At the DFT-PBEsol level, Al$_{3}$CoSc$_{3}$Si$_{2}$ in P$\bar{6}$2m shows an elastic constant C33 of 207.6 GPa, an elastic constant C44 of 113.8 GPa, a highest zone-centre vibration of the computed cell of 389.5 cm⁻¹, a Poisson's ratio (Hill average) of 0.192, a longitudinal speed of sound in a polycrystal of 7.865 km/s and a transverse speed of sound in a polycrystal of 4.857 km/s. At the DFT-HSE06 level, Pt$_{5}$Sn in P$\bar{6}$2m shows an elastic constant C33 of 319.5 GPa, an elastic constant C44 of 26.04 GPa, a Poisson's ratio (Hill average) of 0.416, a longitudinal speed of sound in a polycrystal of 3.933 km/s, a transverse speed of sound in a polycrystal of 1.495 km/s and an elastic Debye temperature of 200.9 K. At the DFT-PBEsol level, TiHf2B6 in P6/mmm shows an elastic constant C33 of 461.5 GPa, an elastic constant C44 of 272.0 GPa, a Poisson's ratio (Hill average) of 0.129, a longitudinal speed of sound in a polycrystal of 8.050 km/s, a transverse speed of sound in a polycrystal of 5.253 km/s and an elastic Debye temperature of 814.5 K. At the DFT-PBEsol level, Sr2AgAl in P4/mmm shows an elastic constant C33 of 41.91 GPa, an elastic constant C44 of 25.63 GPa, a Drude plasma energy (mean over directions) of 4.212 eV, a Drude plasma energy (in the basal plane) of 4.319 eV, a Drude plasma energy (along c) of 3.989 eV and a resistivity times mean free path, ρλ (mean over directions) of 15.37 10⁻¹⁶ Ω m². According to BEEF-vdW, Ca3Ag in P-6m2 has an elastic constant C33 of 43.17 GPa, an elastic constant C44 of 11.63 GPa, a Poisson's ratio (Hill average) of 0.317, a longitudinal speed of sound in a polycrystal of 3.447 km/s, a transverse speed of sound in a polycrystal of 1.786 km/s and an elastic Debye temperature of 178.6 K. According to DFT-PBEsol, InN$_{2}$STi$_{4}$ in P$\bar{6}$m2 has an elastic constant C33 of 309.1 GPa, an elastic constant C44 of 121.5 GPa, a Poisson's ratio (Hill average) of 0.230, a longitudinal speed of sound in a polycrystal of 7.363 km/s, a transverse speed of sound in a polycrystal of 4.362 km/s and an elastic Debye temperature of 613.1 K. According to DFT-PBEsol, GaPbTi$_{4}$ in P$\bar{6}$m2 has an elastic constant C33 of 238.0 GPa, an elastic constant C44 of 55.86 GPa, a Poisson's ratio (Hill average) of 0.292, a longitudinal speed of sound in a polycrystal of 5.166 km/s, a transverse speed of sound in a polycrystal of 2.801 km/s and an elastic Debye temperature of 361.1 K. According to DFT-PBEsol, CaSnZn in P4/nmm has an elastic constant C33 of 81.54 GPa, an elastic constant C44 of 23.01 GPa, a Drude plasma energy (mean over directions) of 2.787 eV, a Drude plasma energy (in the basal plane) of 3.189 eV, a Drude plasma energy (along c) of 1.723 eV and a resistivity times mean free path, ρλ (mean over directions) of 35.48 10⁻¹⁶ Ω m². At the vdW-DF-cx level, CN$_{2}$Zn in R$\bar{3}$m shows an elastic constant C33 of 405.3 GPa, an elastic constant C44 of 4.60 GPa and a Poisson's ratio (Hill average) of 0.399. At the DFT-PBEsol level, Ag$_{2}$Cl$_{6}$GaNa in R3 shows an elastic constant C33 of 39.84 GPa, an elastic constant C44 of 8.80 GPa, a Poisson's ratio (Hill average) of 0.382, a longitudinal speed of sound in a polycrystal of 3.442 km/s, a transverse speed of sound in a polycrystal of 1.505 km/s and an elastic Debye temperature of 179.8 K. At the DFT-PBEsol level, LaMgNiSi$_{2}$ in I$\bar{4}$m2 shows an elastic constant C33 of 171.9 GPa, an elastic constant C44 of 76.44 GPa, a Drude plasma energy (along c) of 3.123 eV, a resistivity times mean free path, ρλ (mean over directions) of 21.17 10⁻¹⁶ Ω m², a resistivity times mean free path, ρλ (in the basal plane) of 20.00 10⁻¹⁶ Ω m² and a resistivity times mean free path, ρλ (along c) of 23.95 10⁻¹⁶ Ω m². At the DFT-HSE06 level, CNb$_{2}$Si in P6$_{3}$/mmc shows an elastic constant C33 of 374.4 GPa, an elastic constant C44 of 209.1 GPa, a Poisson's ratio (Hill average) of 0.269, a longitudinal speed of sound in a polycrystal of 7.589 km/s, a transverse speed of sound in a polycrystal of 4.267 km/s and an elastic Debye temperature of 590.8 K. According to DFT-HSE06, Cu$_{2}$Sc$_{3}$Zn in P4/mmm has an elastic constant C33 of 121.6 GPa, an elastic constant C44 of 59.14 GPa, a Poisson's ratio (Hill average) of 0.259, a longitudinal speed of sound in a polycrystal of 5.429 km/s, a transverse speed of sound in a polycrystal of 3.096 km/s and an elastic Debye temperature of 391.6 K. At the DFT-PBEsol level, Pb$_{6}$SnTe$_{7}$ in R$\bar{3}$m shows an elastic constant C33 of 65.60 GPa, an elastic constant C44 of 46.21 GPa, a Poisson's ratio (Hill average) of 0.244, a longitudinal speed of sound in a polycrystal of 3.190 km/s, a transverse speed of sound in a polycrystal of 1.856 km/s and an elastic Debye temperature of 190.9 K. At the DFT-PBEsol level, YTiPt4Al2 in P-6m2 shows an elastic constant C33 of 234.3 GPa, an elastic constant C44 of 31.96 GPa, a Poisson's ratio (Hill average) of 0.372, a longitudinal speed of sound in a polycrystal of 4.341 km/s, a transverse speed of sound in a polycrystal of 1.961 km/s and an elastic Debye temperature of 256.1 K. According to DFT-PBEsol, Nb$_{2}$RuTi$_{2}$ in R$\bar{3}$m has an elastic constant C33 of 249.0 GPa, an elastic constant C44 of 54.29 GPa, a highest zone-centre vibration of the computed cell of 272.3 cm⁻¹, a Poisson's ratio (Hill average) of 0.370, a longitudinal speed of sound in a polycrystal of 5.543 km/s and a transverse speed of sound in a polycrystal of 2.519 km/s. At the DFT-r2SCAN level, AgMg$_{2}$Pd in P4/mmm shows an elastic constant C33 of 96.68 GPa, an elastic constant C44 of 56.94 GPa, a Poisson's ratio (Hill average) of 0.332, a longitudinal speed of sound in a polycrystal of 4.424 km/s, a transverse speed of sound in a polycrystal of 2.220 km/s and an elastic Debye temperature of 289.3 K. According to DFT-HSE06, Al$_{4}$CuRh$_{3}$ in P4/mmm has an elastic constant C33 of 268.2 GPa, an elastic constant C44 of 119.0 GPa, a Poisson's ratio (Hill average) of 0.261, a longitudinal speed of sound in a polycrystal of 6.558 km/s, a transverse speed of sound in a polycrystal of 3.731 km/s and an elastic Debye temperature of 523.6 K. At the LDA+SOC level, Fr2NaH3 in I4/mmm shows an elastic constant C33 of 36.48 GPa, an elastic constant C44 of 10.70 GPa, a Poisson's ratio (Hill average) of 0.186, a longitudinal speed of sound in a polycrystal of 2.299 km/s, a transverse speed of sound in a polycrystal of 1.428 km/s and an elastic Debye temperature of 162.4 K. At the DFT-HSE06 level, GaIn$_{2}$La$_{3}$ in P$\bar{3}$m1 shows an elastic constant C33 of 113.9 GPa, an elastic constant C44 of 25.23 GPa, a Poisson's ratio (Hill average) of 0.274, a longitudinal speed of sound in a polycrystal of 3.666 km/s, a transverse speed of sound in a polycrystal of 2.044 km/s and an elastic Debye temperature of 219.1 K. According to DFT-PBEsol, GaI$_{4}$Li$_{3}$ in I4/mmm has an elastic constant C33 of 48.19 GPa, an elastic constant C44 of 10.19 GPa, a highest zone-centre vibration of the computed cell of 254.2 cm⁻¹, a Poisson's ratio (Hill average) of 0.249, a longitudinal speed of sound in a polycrystal of 2.952 km/s and a transverse speed of sound in a polycrystal of 1.706 km/s. At the DFT-PBEsol level, BiF$_{6}$RbZn in P312 shows an elastic constant C33 of 24.24 GPa, an elastic constant C44 of 10.33 GPa, a Poisson's ratio (Hill average) of 0.344, a longitudinal speed of sound in a polycrystal of 2.941 km/s, a transverse speed of sound in a polycrystal of 1.435 km/s and an elastic Debye temperature of 179.2 K. At the DFT-PBEsol level, NbTi2SiC4 in P3m1 shows an elastic constant C33 of 314.2 GPa, an elastic constant C44 of 44.85 GPa, a Poisson's ratio (Hill average) of 0.343, a longitudinal speed of sound in a polycrystal of 7.845 km/s, a transverse speed of sound in a polycrystal of 3.831 km/s and an elastic Debye temperature of 553.1 K. At the DFT-HSE06 level, F$_{6}$HfMg in R$\bar{3}$ shows an elastic constant C33 of 104.3 GPa, an elastic constant C44 of 62.12 GPa, a Poisson's ratio (Hill average) of 0.273, a longitudinal speed of sound in a polycrystal of 5.464 km/s, a transverse speed of sound in a polycrystal of 3.052 km/s and an elastic Debye temperature of 402.7 K.